Calculated properties

Formula  System  Method  Remark  C_Q (e²qQ/h) of ¹¹⁵In [MHz]
low-density amorphous InGaZnO4 (4.75 g/cm³)  In atom (bonded to 5 O; 3.54 Å from the defect) at interstitial H (charge +1; as a hydroxyl; nearest metals Zn at 2.4 Å, In at 2.5 Å, Zn at 2.8 Å, Zn at 2.9 Å and Ga at 3.2 Å)  LAK on r2SCAN geometries  such values missed their lab check, which had only other elements; a learned potential made the glass; includes a lasting rearrangement of the glass  -84